Simulation summary

Ca2LaMgN [P4/mmm]
functional: r2SCAN+rVV10
g(EF): 0.44 per eV per atom

Sc₃HfSb₄ [Cmmm]
functional: r2SCAN+rVV10
g(EF): 0.28 per eV per atom

Ta₆WFe [I4/mmm]
functional: r2SCAN
g(EF): 0.71 per eV per atom

NbMnCo₄ [F4̄3m]
functional: r2SCAN
g(EF): 0.86 per eV per atom

CoSi₂ [Cmce]
functional: r2SCAN
g(EF): 0.22 per eV per atom

Ti2PtGa2 [P4/mbm]
functional: r2SCAN
g(EF): 0.53 per eV per atom

Fe₂Co₃ [I4/mmm]
functional: r2SCAN
g(EF): 0.42 per eV per atom

K₃Ce₃TiS₈ [R3̄m]
functional: r2SCAN+rVV10
g(EF): 0.53 per eV per atom

ScNi₁₂Sn₃ [P4/mmm]
functional: r2SCAN
g(EF): 0.58 per eV per atom

Sc₆Ge₂PSe₃ [C2/m]
functional: r2SCAN
g(EF): 0.20 per eV per atom

Sn₆AsSe₃S₂ [C2/m]
functional: r2SCAN+rVV10
g(EF): 0.28 per eV per atom

Sr₂Mg₅As₃N₂ [I4/mmm]
functional: r2SCAN
g(EF): 0.35 per eV per atom

Tl₂InPaSe₄ [P2/m]
functional: r2SCAN+rVV10
g(EF): 0.40 per eV per atom

Zr5GaSi3 [P63/mcm]
functional: r2SCAN
g(EF): 0.60 per eV per atom

Zr10CoBi6 [P-31m]
functional: r2SCAN
g(EF): 0.79 per eV per atom

Hf₃Pd₂N [Cmmm]
functional: r2SCAN
g(EF): 0.64 per eV per atom

TbNb6Sn6 [P6/mmm]
functional: r2SCAN
g(EF): 0.17 per eV per atom

BiCu₂Se₃ [C2/m]
functional: r2SCAN+rVV10
g(EF): 0.68 per eV per atom

MgRu₂Si [Cmcm]
functional: r2SCAN
g(EF): 0.38 per eV per atom

GdRh2In [P4/mmm]
functional: r2SCAN
g(EF): 0.18 per eV per atom

Y2NiCu3Al4 [P-4m2]
functional: r2SCAN
g(EF): 0.52 per eV per atom

Zr₆PtSi₂ [P6̄2m]
functional: r2SCAN
g(EF): 0.86 per eV per atom

Mg₂Ni₂RhZn₅ [P4/mbm]
functional: r2SCAN
g(EF): 0.35 per eV per atom

La₂₁Fe₈Sn₇C₁₂ [Fm3̄m]
functional: r2SCAN
g(EF): 0.36 per eV per atom

Ba₅Au₆ [Cmmm]
functional: r2SCAN
g(EF): 0.60 per eV per atom

LaPd8 [I4/mmm]
functional: r2SCAN
g(EF): 0.96 per eV per atom

K₂BeVSe₄ [Fddd]
functional: r2SCAN+rVV10
g(EF): 0.31 per eV per atom

Ho3Os [Pnma]
functional: r2SCAN
g(EF): 0.63 per eV per atom

Fe3Ni3Pd2 [Pmmm]
functional: r2SCAN
g(EF): 0.55 per eV per atom

Hf4In5Ga2 [P2/m]
functional: r2SCAN
g(EF): 0.35 per eV per atom

Zr8Zn [I4/mmm]
functional: r2SCAN
g(EF): 1.07 per eV per atom

Y₅Sn₄ [P6₃/mcm]
functional: r2SCAN
g(EF): 0.55 per eV per atom